According to r2SCAN, TiAl (P4/mmm) (L10 structure, under a constant hydrostatic tension of 2 GPa, in tension along [001], other stresses relaxed, stress and strain counted from the hydrostatic state) (remark: not checked against measurements; approximate; only a few wavevectors were tested) has a true stress at the onset of the first instability (soft phonon mode) of 5.08 GPa and a tensile ε_eng at instability onset of 4.0 %.